Computed values

compound  case  theory  remark  initial-state Ga 1s binding-energy shift (relative to its element's mean in the defect-free film) [eV]  initial-state Ga 1s binding-energy shift (relative to the same atom without the defect) [eV]
low-density non-crystalline InGaZnO₄ (mass density 5.53 g/cm³)  Ga atom (bonded to 4 O; 3.02 Å from the defect) at interstitial H (charge +1; as a hydroxyl; nearest metals In at 2.5 Å, Zn at 2.6 Å, In at 2.6 Å, Zn at 2.7 Å and Ga at 2.9 Å)  r²SCAN  not checked against measurements; a learned potential made the glass; includes a lasting rearrangement of the glass; without the cell's charged background, about 0.2 eV higher per unit of positive charge; with the core hole its sign may differ  -0.19  -0.06